Calculated properties

CaCl2-type CaBr2 [Pnnm] (+2.4% biaxial strain in the (100) plane) was studied in PBE+D3(BJ), where its conduction-band effective mass equals 0.80 m_0.

Within PBEsol, Na₃AsSe₃ [P2₁3, cubic] (biaxial ε∥ = +1.2%, (001) plane) is found to have a conduction-band effective mass of 2.66 m_0.